When a C atom (bonded to 3 H and C; one of 2 alike) of intact adsorbed acetylacetone (enol) on clean Cu2O(111) slab (surface coverage 0.81 nm⁻²) is calculated with PBEsol ΔSCF on r2SCAN+rVV10 geometries (remark: not checked against measurements; another termination may be more stable; the surface is metastable, as it has a lower form; includes a rearrangement of the slab), the core-level C 1s binding-energy shift relative to C bonded to 3 H and C in gaseous Hacac, a mean over 2 such atoms is -0.62 eV.
When SnO2 (P42/mnm) doped on the O site at an atomic ratio I/(I+O) of 2.08% (1.1×10²¹ cm⁻³) (periodic array of neutral dopants, undoped r2SCAN lattice, site symmetry m, no SOC) is calculated with HSE06 on r2SCAN geometries (remark: not checked against measurements; another form is close in energy, and other methods may prefer it), the Fermi level relative to the conduction band minimum of the undoped host at the same electron concentration with a jellium background is 1.356 eV.
When vacancy-assisted bismuth migration in titanium diboride (P6/mmm) (Ti-site species + V_Ti pair, chemical-potential range cut off by elemental precipitation or spontaneous vacancies, stability against other compounds not imposed) is calculated with r²SCAN (remark: this method missed its lab check; may not be converged with the cell's size; an upper bound; diffusion in real samples may be far faster), the activation energy of diffusion with equilibrium vacancies, Ti-rich is 9.93 eV and the activation energy of diffusion with equilibrium vacancies, B-rich is 6.56 eV.
When the gas-phase silylation reaction MoF5 + SiH2Cl2 → Mo(SiHCl2)F4 + HF is calculated with transition-state theory with Eckart tunneling on PBE0-D3(BJ)//ωB97X-D3(BJ) (remark: not checked against measurements), the log10 rate constant (cm3 molecule-1 s-1, 100 °C, high-P limit) is -33.8, the log10 rate constant (cm3 molecule-1 s-1, 200 °C, high-P limit) is -29.8, the log10 rate constant (cm3 molecule-1 s-1, 300 °C, high-P limit) is -27.2 and the log10 rate constant (cm3 molecule-1 s-1, 400 °C, high-P limit) is -25.3.
We ran rev-vdW-DF2 on the SiHF2 adsorbate on the Si termination of HfSi(210) (axis convention b < c < a) and found that its d_min(Si–Hf), adsorbate Si to surface Hf is 2.69 angstrom, its d_min(F–Hf), adsorbate F to surface Hf is 2.18 angstrom, its r_max(F–Si), adsorbate-internal bonds is 1.79 angstrom and its length of the Si–H bond in the adsorbed state is 1.50 angstrom.
When the reaction Y-O-H* + InMe3 → Y-O-InMe2* + CH4 (next cycle's ligand exchange; following O-H* + YCp3 → O-Y(C5H5)2* + CpH and then O-Y(C5H5)2* + H2O → O-Y(C5H5)(OH)* + CpH and then O-Y(C5H5)(OH)* + H2O → O-Y(OH)2* + CpH; the grafted Y is bonded to three O and one OH of the surface) on α-cristobalite SiO2(101) with 4.9 single silanols per nm² (1.63 nm² cell) is calculated with HSE06-D3(BJ)//r2SCAN+rVV10 (remark: a surface group had already gained or lost an atom, unlike in the equation; the reference surface relaxed to a lower form; the starting fragment isn't quite the equation's), the computed E_LUMO − E_HOMO of the thin slab before the step (surface states counted) is 6.21 eV, the E_HOMO (slab, vs. vacuum, before reaction) is -7.60 eV, the slab ε_LUMO referenced to the vacuum level (before reaction) is -1.39 eV, the computed energy gap of the thin slab including surface states at the reaction's saddle point is 4.42 eV, the computed E_LUMO − E_HOMO of the thin slab after the step (surface states counted, any volatile product removed) is 4.86 eV and the top of the slab's occupied states referenced to vacuum after the step once any gaseous product has left is -6.47 eV.
We ran r2SCAN+rVV10 on a single Co adatom on bare InP(110) and found that its shortest distance to an P atom at the transition state of the lowest-barrier hop is 2.31 angstrom, its vertical distance above the clean surface's outermost atom at the saddle of the minimum-barrier hop is -0.43 angstrom, its Bader charge at the saddle point for the most favorable hop is 0.32 e and its size of the adatom's Hirshfeld spin moment at the activated state of the easiest hop is 1.64 μ_B.
When Sc on Ga's site next to interstitial N in wurtzite GaN (P63mc) (charge +1, spin 1, about Cs symmetry, nucleus: Ga with 4 N at 1.90 to 1.93 Å, 1.93 Å from the atom with the most spin) is calculated with HSE06 (remark: the isotropic part lacks core polarization), the gallium-69 contact hyperfine constant is 39.4 MHz and the axial hyperfine coupling constant b of ⁶⁹Ga (with A∥ = a + 2b) is 13.7 MHz.
We ran r²SCAN on polar orthorhombic (Pca21) HfO2 with Y on 12.5% of the cation sites and compensating vacancies on 3.12% of the O sites ((111) film biaxially strained by -2%, one Hf28Y4O62 SQS, P reversal in 32 f.u., lowest path found, path unconstrained) (remark: not checked against measurements) and found that its barrier height for polarization switching is 56.2 meV per formula unit.
When the gas-phase formation of SiF3CH3 and CH4 from SiF2(CH3)2 and HF by protonolysis is calculated with PW6B95-D3(BJ)//ωB97X-D3(BJ) (remark: the same calculation in ωB97M-V missed its lab check on activation energies), the enthalpy of the singlet transition state relative to the separated reactants at 298 K is 129.6 kJ mol⁻¹.
When the F-43m phase of BAs with Mg-for-B substitution at 6.25% of the B positions (doping level 2.3×10²¹ cm⁻³) (periodically repeated neutral dopants, lattice constants fixed at the undoped r2SCAN values, no SOC) is calculated with r²SCAN (remark: the same calculation in HSE06 missed its lab check), the computed Δ(E_C − E_V) of the pristine host with the same density p of jellium-compensated holes is 0.038 eV, the optical effective mass of the undoped host with the same number of holes in a jellium background is 0.381 mₑ and the unscreened plasma energy of the pristine host with as many holes and a uniform compensating background charge is 2.87 eV.
We ran RPBE//rev-vdW-DF2 on the WOF4* → WOF3* + F* step on Si-terminated t-WSi2(112) at a N(CH3)2 precoverage of 3.2 nm⁻² (lateral cell area: 1.24 nm²) (remark: DFT didn't follow the whole path; the reactant is unbound in this method, so this means little) and found that its intrinsic activation energy of the surface step, from the adsorbed reactant is 0.80 eV.
We ran r2SCAN on HSE06 geometries on a zinc dopant on a hafnium site (ZnHf) in hafnium silicate (I41/amd) (charge -1, spin 1/2, about Cs symmetry, nucleus: O with 1 Si at 1.67 Å and 1 Hf at 2.16 Å, with the most spin) (remark: this charge is never the stable one) and found that its electric quadrupole interaction constant eQV_zz/h of O-17 is -10.2 MHz and its spin density integrated over the atom's Voronoi cell is 0.617 electrons.
We ran optB88-vdW on rev-vdW-DF2 geometries on an ordered monolayer of the thiol C6H5F9S (R-SH → RS* + ½ H2, R = 1H,1H,2H,2H-perfluorohexyl) on Ru(0001) (clean surface) (remark: not checked against measurements; a small difference, which magnifies errors) and found that its reaction energy ΔE_r per molecule inserted into the monolayer (from 2.27 to 2.65 molecules/nm², negative if downhill) is -3.4 eV and its reaction energy ΔE_r per molecule inserted into the monolayer (from 2.65 to 3.17 molecules/nm², negative if downhill) is -2.7 eV.
We ran LAK on r2SCAN geometries on an In atom (bonded to 6 O; 3.63 Å from the defect) at an O vacancy (charge 0; the missing O was bonded to 4 In; nearest metals In at 1.6 Å, In at 1.9 Å, In at 2.0 Å, In at 2.7 Å and In at 3.6 Å) in amorphous 4:1:1 indium-gallium-zinc oxide (remark: such values missed their lab check, which had only other elements; a learned potential made the glass) and found that its QCC C_Q for In-115 is -239 MHz.
When a Ge dangling bond (backed by two Si and one Ge) near the interface of SiO2 on relaxed Si0.5Ge0.5(001) (0.5 Å into the Si0.5Ge0.5 from interface 2, total charge 0, reaction: Ge-H + H2O → Ge-OH + H2) is calculated with r2SCAN+rVV10 + transition-state theory with a kT/h prefactor (remark: one path at one site in one model; not checked against measurements), the log10(k_f/s⁻¹) with zero-point energy correction at 125 °C is -12.9 and the log10(k_f/s⁻¹) with zero-point energy correction at 400 °C is -2.1.